| compound | space group | system | functional | remark | result |
|---|---|---|---|---|---|
| hydroxylated α-cristobalite SiO2(101) (single silanols, 4.9 OH/nm²) | - | surface O atom (bonded to Si, and to Zr of the adsorbate; 0.4 Å below the adsorbate-free surface's top heavy atom) beside the adsorbed product of the step O-Zr(NEtMe)3* + O3 → O-Zr(NEtMe)2(NMeCHMe-OOOH)* (earlier: Zr(NEtMe)4 binds at O-H and loses NEtMe as HNEtMe), at a coverage of 0.61/nm² | r²SCAN on r²SCAN+rVV10 geometries | the product may have lower forms | initial-state Bader charge of O (no core hole) -1.50 e; final-state Bader charge of O, including the core-hole charge -0.86 e |
| Ga3AlP4 | P-43m | Cu on Ga's site, an ordered alloy | DFT-HSE06 | this method missed its lab check on levels | zero-phonon transition energy for electron capture by the q = -1 defect 1.29 eV; Franck-Condon shift d_FC for capture of an electron by a center of charge -1 0.16 eV; ⟨ħω⟩ (e⁻ capture, initial q = -1) 34 meV; lower-bound estimate of the Huang–Rhys parameter S for electron trapping in charge state -1 4.9; classical ΔE_b for nonradiative electron capture at charge -1 1.96 eV; PL peak position for radiative electron capture by the -1 charge state 1.13 eV |
| B (interstitial) at the commensurate heterointerface of B20-type CoSi(001) and Ru(0001) | - | 0.96 nm² of interface per solute atom, supercell with 5:15 surface cells, rotation angle 11.6°, in-plane strains in Ru of 2.5% and -1.4% | RPBE | the same calculation in r2SCAN missed its lab check; an idealized interface, with no sites tried inside the Ru; the interface was relaxed in a higher electronic state; the host has moments that may be an artifact; the conductor would break within itself first | effect of solute on work of separation, per solute atom, Rice-Wang (positive = cohesion-enhancing, negative = embrittling), Ru-side fracture surface carrying the solute -0.06 eV |
| tetragonal BTO | P4mm | Er substituting for Ba | DD-RSH-CAM | the perfect host is probably unstable at 0 K; this method missed its lab check on levels | E_ZPL (hole capture, initial charge 0) 3.66 eV; reorganization energy for hole capture by the q = 0 defect 1.09 eV; mean phonon energy of the q → q + 1 hole-capture transition with q = 0 84 meV; lower limit of the Huang-Rhys parameter for hole capture at q = 0 13.0; classical barrier ΔE_b for non-radiative hole capture in the 0 charge state 1.51 eV; peak emission energy E_em for hole capture at charge 0 (if radiative) 2.57 eV |